DFT results

compound	space group	theory	shear modulus [GPa]	Young's modulus [GPa]	experiment
SrGe(BO3)2	R-3	r2SCAN	63	163	-
cesium zinc sulfide (Cs<sub>2</sub>Zn<sub>3</sub>S<sub>4</sub>)	No. 72	r2SCAN	19	47	-
Hf<sub>2</sub>NbMn<sub>3</sub> intermetallic	No. 194	r2SCAN	66	163	-
hafnium(IV) sulfate	No. 62	r2SCAN+rVV10	45	117	-
Ba5In4Te4S7	Imm2	r2SCAN	16	42	-
barium tetrafluoroborate	No. 12	r2SCAN+rVV10	18	49	-
hafnium chromium silicide (HfCrSi)	No. 62	r2SCAN	97	235	-
tricalcium aluminate	No. 161	r2SCAN	52	133	Ca3Al2O6 (Pa-3): Young's modulus = 145 GPa
Cu<sub>2</sub>Al<sub>2</sub>TeSe<sub>3</sub>	No. 5	r2SCAN	30	79	-
tin telluride (Sn<sub>5</sub>Te<sub>6</sub>)	No. 12	r2SCAN+rVV10	17	45	-
Zr<sub>5</sub>Sb<sub>3</sub>O	No. 193	r2SCAN	56	147	-
RbNbTeO6	Imma	r2SCAN	90	217	-
double perovskite Ca<sub>2</sub>FeOsO<sub>6</sub>	-	r2SCAN	82	214	-
neodymium rhodium silicide (Nd<sub>3</sub>Rh<sub>3</sub>Si)	No. 12	r2SCAN	26	71	-
Hf4TaC4	I4/m	r2SCAN	140	347	-
Ba2Cu2O5	Pna21	r2SCAN+U	19	49	-